DFT results

compound, symmetry, case, theory, formation energy [eV atom⁻¹], experiment
Ce2PI2, P-3m1, -, r2SCAN+D4, -1.74, -
Ag2HgGeTe4, I-4, -, r2SCANh, -0.17, -
NaGaTe2, I-42d, -, r2SCAN, -0.72, -
Co8Ni8Si32Cl, P4/mmm, spin-unpolarized, r2SCAN, -0.26, -
Dy3S2Cl5, Pnma, -, r2SCAN+rVV10, -2.63, -
MAX-phase Zr2InN, -, -, LDA, -1.33, -
MnSnTeO6, P321, -, r2SCAN+U, -1.69, -
Ta3Sb5O15, Pnc2, -, r2SCAN+rVV10, -2.18, -
CrV2O5, C2/c, -, r2SCAN, -2.59, -
BaBi2O4, C2/c, -, r2SCAN, -1.80, -
rutile-type CoF2, -, -, r2SCAN, -2.24, "formation enthalpy -692 kJ/mol (single crystal, 298 K)"
SiTe, R3m, -, r2SCAN, 0.26, -
Ca7CdGe16O40, P1, -, HSE06, -2.07, -
kappa-phase Hf9W4Fe, -, -, r2SCAN, -0.05, -
Hf4Cd4InAl, Cmmm, spin-unpolarized, r2SCAN+rVV10, -0.17, -
Pu4Ru7Ge6, Im-3m, -, r2SCAN, -0.58, -
Pd4CuGaP, P4/mmm, -, r2SCAN, -0.49, -
ScRhSi, Pnma, -, r2SCAN+rVV10, -1.18, -
Ta5W2, R-3m, -, r2SCAN+rVV10, -0.07, -
Sr2Sb2O7 weberite, -, -, r2SCAN, -2.33, -
Ba4In2Te2Se5, P4/mbm, -, r2SCAN+rVV10, -1.73, -
Y4Se5S, C2/m, -, r2SCAN+rVV10, -2.14, -
Pd2Si3, P63/mmc, -, r2SCAN, -0.27, -
Sc4CoNi2, R-3m, -, r2SCAN, -0.32, -
hexagonal Mn3Ga, -, -, r2SCAN, -0.15, -
Mg5Ag4, I4/mmm, -, r2SCAN, -0.19, -
SrNi4Zn8, I4/mmm, -, r2SCAN, -0.22, -
DyFeSi, P4/nmm, -, r2SCAN, -0.56, -
Mg2ScSbO6, R3, -, r2SCAN, -2.75, -
Ti8C7N, Fm-3m, -, r2SCAN, -1.12, -
BiCu8Ga7O16, C2/m, -, r2SCANh, -1.41, -
UPtSn, P-62m, -, r2SCAN, -0.75, -